Computed values

tetragonal Nb5Ge3 (at 10 GPa) was studied in PBEsol, where its density of states within about 0.4 eV of the Fermi energy equals 0.430 states/eV per atom.
MnAu2In (Pmmm) was studied in HSE06, where its density of states within about 0.4 eV of the Fermi energy equals 0.293 states/eV per atom and its highest spin moment of any atom equals 4.470 Bohr magnetons.